crystal	space group	system	functional	remark	result
cluster-model (Si10, H-capped, (111)-like) corner SiH-Si bond under oxidation by ClO⁻ in aqueous solution	-	3 further explicit waters, etchant at 1 mol/L, multistep oxidation	r²SCAN-D4/SMD//B3LYP-D4	this method missed its lab check	G_rel of the reactant complex (RC) at 25 °C, with the infinitely separated reactants set to zero 28.3 kJ/mol; free energy of the Si–O bond-forming transition state TS1 relative to the isolated reactants at 25 °C 43.1 kJ/mol; free energy ΔG_int at 25 °C of the reaction intermediate prior to bond scission relative to the free reactants 33.9 kJ/mol; Gibbs energy of the second transition state relative to the separated reactants (Si-O forms, Si-Si breaks and O-Cl breaks, 25 °C) 26.6 kJ/mol; ΔGPC relative to isolated reactants (T = 25 °C) -399.0 kJ/mol
tetragonal GaAlSb2	P-4m2, #115	Mn_i defect, an ordered alloy, with the pure elements as reservoirs	rev-vdW-DF2 with HSE06 band edges	a lower state may be missing; not checked against measurements	formation energy for EF in the middle of the band gap 1.88 eV; thermodynamically stable charge state at EF = E_VBM + Eg/2 1 e